Simulation summary

1. vanadium gallium germanide V4GaGe (P4/mmm): SevenNet-l3i5 (machine-learned potential) bulk modulus 126 GPa
2. Sr-Cd-In compound Sr3CdIn2 (P4/mmm): PET-OMat-S (machine-learned potential) bulk modulus 27 GPa
3. Ca-La-Pd-Cu compound CaLaPdCu (F-43m): r²SCAN bulk modulus 60 GPa
4. Ta-Au compound TaAu5 (C2/m): HSE06 bulk modulus 154 GPa